DFT results

Cu2IrO4 (space group Fd-3m) was studied in r2SCAN meta-GGA, where its magnetization M equals 0.11 μB/atom. Within r2SCAN+rVV10, Rb$_{2}$PdCr$_{2}$Te$_{4}$ (space group P4$_{2}$/nnm, no. 134) is found to have a magnetization M of 0.67 μB/atom.